According to ωB97M-V/SMD//B3LYP-D4, the aqueous oxidation of the Si-Si bond of SiF-Si at a corner of a ten-atom cage cut from silicon and capped with H, as on a (111) face (a cluster model of silicon) by H2O2 with HF (3 further explicit waters, etchant at 1 mol/L, its parts already together, multistep oxidation) (remark: this method missed its lab check; a structure keeps a stray imaginary mode) has an electronic energy of INT (adduct) relative to infinitely separated reactants of 23.5 kJ mol⁻¹.